Simulation summary

According to PBEsol, Ge3Si3N8 in Pm, No. 6 (+0.75% uniaxial strain along [100]) (remark: doubtful) has a hole effective mass m_h* harmonically averaged over directions of 1.317 m_e.